Calculated properties

Lu3GeS2 (space group C2/c), (10-1) surface by r²SCAN => WF 3.17 eV